First-principles data

At the RPBE + transition-state theory with a kT/h prefactor level, an O vacancy near the SiO₂/Si(001) interface (model 3) (5.7 Å into the amorphous SiO2 from interface 1, total charge 0, reaction: Si-Si + NH3 → Si-NH2 + H-Si) (remark: one path at one site in one model; an end point may not be fully relaxed; may include a change elsewhere in the stack; more than one step, with one saddle converged; the path dips below its start; not checked against measurements) shows a log10 of the zero-point-corrected forward rate per second (at 125 °C) of -8.0 and a log10 of the zero-point-corrected forward rate per second (at 400 °C) of 0.8.
At the RPBE level, C migration by the interstitial mechanism in Ni (Fm-3m) (path: the lowest for long-range travel) shows a migration barrier of 1.60 eV.